Simulation summary

Calculations on the (100) surface of Cs2IrCl4Br2 (space group I4/mmm) (14.8 Å film) with DFT-LDA (remark: doubtful: it includes the strain energy of another functional's geometry) yield an E_surf of 0.21 J m-2.
Calculations on Sr₂ScBiO₆ (space group R3̄, #148) with r2SCAN meta-GGA (remark: doubtful) yield an orientationally averaged effective hole mass (harmonic average) of 3.251 m₀.
With r2SCAN meta-GGA, we obtain for the (001) CrPd₃Au surface (space group C2/c, #15) (film 9.0 angstroms in thickness) (remark: not the ground state) an E_vac − EF of 4.92 eV.
With HSE06 hybrid DFT, we obtain for Gd replacing W in wolframite NiWO₄ (1 in every 4 substituted) (remark: not the ground state; doubtful) a total magnetic moment per cell of 12 μ_B.
With HSE12s, we obtain for the (101) surface of LaRhAsF (space group P4/nmm) (7.3 Å film) a theoretical bandgap of 0.29 eV.
With DFT (PBEsol), we obtain for a neutral Zr vacancy in FeZrF6 (space group Fm-3m) (32-atom cell, from the pure elements) a defect formation energy of 10.39 eV.
With r2SCAN meta-GGA, we obtain for the (001) Au₅Zn₂Al₂ surface (space group C2/m, #12) (film 10.4 angstroms in thickness) an E_vac − EF of 4.51 eV.
Calculations on the (001) TaNi surface (space group P4/nmm, #129) (film 17.3 angstroms in thickness) with EAM (force field) yield an E_surf of 2.96 J m-2.
With HISS+SOC, we obtain for a sheet of HfSeHBr (space group R3m) (2 layers) (remark: doubtful) a valence band maximum below the vacuum level of 6.80 eV.
Calculations on the (101) Hf₄NiAl surface (space group P4/mcc, #124) (film 6.1 angstroms in thickness) with HSE06 hybrid DFT yield a theoretical bandgap of 0.00 eV.
Calculations on Al replacing Fe in Fe₂Co₃Pt₃ (space group Pmmm, #47) (1 in every 8 substituted) with r2SCAN meta-GGA yield a lattice parameter along the a axis of 3.618 Å, a lattice constant b of 3.786 Å, a unit-cell parameter c of 7.659 Å, an average bond length at the dopant site (12 nearest neighbors) of 2.664 Å and a volumetric strain based on volume per atom of 0.269 %.
Calculations on a (001) slab of Mn₂Zn₅ (t_film ≈ 10 Å, surface ∥ parent {11-23}_hex) with DFT-LDA (remark: not the ground state) yield an E_vac − EF of 3.50 eV.
Calculations on RbH₃O₂ (space group Cc, #9) with HSE06 hybrid DFT yield a lattice parameter along the a axis of 4.197 Å, a lattice constant b of 11.29 Å and a unit-cell parameter c of 6.022 Å.
Calculations on La₂FeZnC (space group P4/mmm, #123) with HSEsol yield a bulk modulus K of 99 GPa.
Calculations on Ce substituting for La in LaCo2 (space group P6/mmm) (1 in 8) with optPBE-vdW (remark: doubtful) yield a density of states within about 0.4 eV of the Fermi energy of 1.311 states/eV per atom, an electron spin polarization in an energy window around EF of -49.81 %, a total magnetic moment per cell of 8.798 μ_B and a largest on-site spin moment of 0.703 μ_B.
With r2SCAN+D3(BJ)-ATM, we obtain for Mg₅VO₆ (space group C2/m, #12) an electron band mass of 0.36 m₀.
Calculations on a neutral vacancy on the Ta sublattice (site 3 of 3) in ordered TaAs₀.₄P₀.₆ (space group P6̄m2, #187) (periodic cell with 30 atoms) with DFT-LDA yield a density of states within about 0.4 eV of the Fermi energy of 0.511 states/eV per atom.
With HSE06 hybrid DFT, we obtain for the (112̄0) NiPt surface (space group P3m1, #156) (film 4.0 angstroms in thickness) an E_vac − EF of 4.45 eV.
Calculations on the (0001) surface of MnNi3 (space group P63/mmc) (6.1 Å film) with PET-OMat-S (machine-learned potential) yield an E_surf of 1.98 J m-2.
Calculations on a neutral vacancy on the Zn sublattice in ScZnRhO₄ (space group Imma, #74) (periodic cell with 28 atoms) with HSE06 hybrid DFT yield a theoretical width of the largest electronic gap close to EF of 1.749 eV, a theoretical energy separation between the highest filled and lowest empty states of 0.000 eV, a total magnetic moment per cell of 2 μ_B and a largest on-site spin moment of 0.303 μ_B.
With DFT (PBEsol), we obtain for Se replacing S (next to 2 Cd and 2 Mg) in ordered Mg₀.₂₅Cd₀.₇₅S (space group P4̄m2, #115) (1 in every 16 substituted) a ΔE_sub of 0.29 eV.
With PET-OMat-S (machine-learned potential), we obtain for Cu₆As₂PS₇ (space group P1, #1) (closely spaced dopants) an E(pair) − E(isolated defects) of -0.110 eV.
Calculations on the (110) surface of KF (space group Pm-3m) (6.7 Å film) with WC (remark: doubtful: the pseudopotential, basis or grid may have caused an error) yield a theoretical minimum direct energy gap of 5.580 eV. Experimentally, bulk KF (rock salt, Fm-3m) has a band gap of 10.8 eV (mostly low-temperature values).
With r2SCAN meta-GGA, we obtain for Cs₃HSe₂O₈ phase III an E_form of -1.39 eV/atom.